First-principles data

When the LiCu2Se2 (100) surface in No. 113 is calculated with DFT-r2SCAN, the γ_surf is 0.49 J m⁻².
When HgAlSiO4(OH) in No. 62 is calculated with a fit to the RPA's screening (on r2SCAN's bands), the reciprocal screening length is 1.45 Å⁻¹.